Formula; Space group; Functional; Remark; Hole conductivity effective mass (directional harmonic mean) [m0]
LiKTe; P4/nmm; r2SCAN+D3(BJ); doubtful; 0.693
MgZnSe2; R-3m; DFT-PBEsol; doubtful: the gap is so narrow that the bands may be inverted; 0.522